First-principles data

At the r2SCAN meta-GGA level, Ga in place of Si at the interface of SiO2 on Si(001), graded model (0.42×10¹⁴ per cm²) (remark: an idealized interface; this method failed its lab check) shows a dopant segregation energy (interface minus Si bulk) of -0.09 eV.

According to r2SCAN meta-GGA, substitutional Sb at the SiO2/Si(001) interface, Si site, rough interface model (incorporated dose: 1.69x10^14 at/cm2) (remark: an idealized interface; this method failed its lab check) has a dopant segregation energy (interface minus Si bulk) of -0.08 eV.